Computed values

[DFT (PBE)] Al₂YLuO₆ [#155], -2% biaxial strain in the (0001) plane: out-of-plane strain normal to (0001) = 1.042 %
[DFT (PBE)] GaIn₆As₇ [#160], +1% biaxial strain in the (0001) plane: out-of-plane strain normal to (0001) = -0.571 %
[DFT (PBEsol)] ScLaBiFeO6 [R3], +2.4% biaxial strain in the (0001) plane: out-of-plane strain normal to (0001) = -2.422 %
[DFT (PBE)] AlGaAsSb [#156], +0.8% biaxial strain in the (0001) plane: out-of-plane strain normal to (0001) = -0.310 %
[DFT (PBEsol)] GaAl3N4 [P3m1], +1.5% biaxial strain in the (0001) plane: out-of-plane strain normal to (0001) = -0.851 %
[DFT (PBE)] AlHfC₂ [#166], +1% biaxial strain in the (0001) plane: out-of-plane strain normal to (0001) = -0.737 %
[r2SCAN meta-GGA] Si₂GeSn [#156], -4.5% biaxial strain in the (0001) plane: out-of-plane strain normal to (0001) = 3.090 %
[DFT (PBEsol)] CdB2HfO6 [R-3], +0.8% biaxial strain in the (0001) plane: out-of-plane strain normal to (0001) = -1.025 %
[r2SCAN meta-GGA] AlBN2 [P3m1], +3% biaxial strain in the (0001) plane: out-of-plane strain normal to (0001) = -0.762 %
[DFT (PBE)] NiCo₃Si₄ [#146], +3% biaxial strain in the (0001) plane: out-of-plane strain normal to (0001) = -2.031 %
[DFT (PBEsol)] Ge₂Si [#156], +3% biaxial strain in the (0001) plane: out-of-plane strain normal to (0001) = -1.212 %
[DFT (PBEsol)] β-Nb2N [P-31m], -2.4% biaxial strain in the (0001) plane: out-of-plane strain normal to (0001) = 2.104 %
[rev-vdW-DF2] W4SSe7 [P3m1], +0.8% biaxial strain in the (0001) plane: out-of-plane strain normal to (0001) = -0.364 %
[PBE+D3(BJ)] PtVHfTe₆ [#156], -0.75% biaxial strain in the (0001) plane: out-of-plane strain normal to (0001) = 0.617 %
[DFT (PBE)] CdHgCs₄Te₂ [#166], +2% biaxial strain in the (0001) plane: out-of-plane strain normal to (0001) = -0.857 %
[PBE+D3(BJ)] W2Mo2S3Se5 [P3m1], -1% biaxial strain in the (0001) plane: out-of-plane strain normal to (0001) = 0.373 %
[DFT (PBE)] AgSbTi2O6 [R3], -1.5% biaxial strain in the (0001) plane: out-of-plane strain normal to (0001) = 1.382 %
[DFT (PBE)] Ge₂Si₃ [#160], -1.2% biaxial strain in the (0001) plane: out-of-plane strain normal to (0001) = 0.455 %
[DFT (PBEsol)] Sn₅Si₃ [#156], -0.75% biaxial strain in the (0001) plane: out-of-plane strain normal to (0001) = 0.440 %
[DFT (PBEsol)] wurtzite magnesium telluride, -1.2% biaxial strain in the (0001) plane: out-of-plane strain normal to (0001) = 1.110 %
[DFT (PBEsol)] InScN₂ [#166], +1% biaxial strain in the (0001) plane: out-of-plane strain normal to (0001) = -0.531 %
[DFT (PBE)] delafossite copper indium oxide [#166], -1% biaxial strain in the (0001) plane (remark: doubtful): out-of-plane strain normal to (0001) = 0.617 %
[rev-vdW-DF2] WMoS₄ [#187], +0.8% biaxial strain in the (0001) plane: out-of-plane strain normal to (0001) = -0.335 %
[DFT (PBEsol)] Al₂Ga₂In₃As₇ [#160], -1% biaxial strain in the (0001) plane: out-of-plane strain normal to (0001) = 0.553 %